First-principles data

When a neutral antimony vacancy defect (Vac(Sb)) in stibiocolumbite (SbNbO4) (supercell of 48 atoms) is calculated with r2SCAN meta-GGA, the average outward displacement of the defect's nearest neighbors is 0.217 Å and the maximum host-atom displacement is 0.999 Å.